| crystal | symmetry | system | theory | remark | result |
|---|---|---|---|---|---|
| tetragonal ordered Cd0.75Hg0.25Se | No. 121 | - | HSE06 hybrid DFT | - | lowest optical phonon at the zone centre (negative if imaginary) 36.33 cm⁻¹ |
| orthorhombic cobalt monosilicide | No. 62 | uniaxial strain ∥ [010]: +1%, transverse dimensions constant | HSE06 hybrid DFT | - | lowest optical phonon at the zone centre (negative if imaginary) -164.5 cm⁻¹ |
| cubic RhTiLiSi | No. 216 | - | GGA-PBEsol | - | lowest optical phonon at the zone centre (negative if imaginary) 247.2 cm⁻¹; mean electronic relative permittivity 19.25; long-wavelength refractive index (mean over directions) 4.388; birefringence (extraordinary less ordinary index) 0.000 |
| cadmium germanium diphosphide chalcopyrite | - | - | rev-vdW-DF2 | - | lowest optical phonon at the zone centre (negative if imaginary) 53.68 cm⁻¹ |
| orthorhombic HfSi2GeO8 | No. 35 | - | GGA-PBEsol | - | lowest optical phonon at the zone centre (negative if imaginary) 50.03 cm⁻¹ |
| orthorhombic Cd6STe5 | No. 21 | - | PET-OMAD-S (machine-learned potential) | - | lowest optical phonon at the zone centre (negative if imaginary) 32.81 cm⁻¹; mean lattice thermal conductivity at 300 K 3.305 W/(m K); mean lattice thermal conductivity at 300 K with a single isotope of each element 3.340 W/(m K) |
| orthorhombic MnPb2O3 | No. 71 | - | GGA-PBEsol | not the ground state | lowest optical phonon at the zone centre (negative if imaginary) -75.69 cm⁻¹ |
| Mg2C | Fm-3m | +2.25% biaxial strain in the (110) plane, other dimensions held | DFT-LDA | - | lowest optical phonon at the zone centre (negative if imaginary) 352.5 cm⁻¹; mean electronic relative permittivity 8.800; long-wavelength refractive index (mean over directions) 2.966 |
| trigonal Al4CuAg2Rh | No. 156 | - | HSE06 hybrid DFT | - | lowest optical phonon at the zone centre (negative if imaginary) 44.75 cm⁻¹ |
| Hg2Zn3SeTe4 | R3m | - | GGA-PBEsol | - | lowest optical phonon at the zone centre (negative if imaginary) 20.34 cm⁻¹; mean lattice thermal conductivity at 300 K 1.475 W/(m K); lattice thermal conductivity across the c axis at 300 K 1.862 W/(m K); mean lattice thermal conductivity at 300 K with a single isotope of each element 1.497 W/(m K) |
| α-oxygen (O) | - | external pressure of 3 GPa | HSE06+D3(BJ) | - | lowest optical phonon at the zone centre (negative if imaginary) 160.8 cm⁻¹ |
| SrBi2O4 | R-3m | +4.5% uniaxial strain along [11-20], other dimensions held | HSE06+D3(BJ) | - | lowest optical phonon at the zone centre (negative if imaginary) 43.61 cm⁻¹ |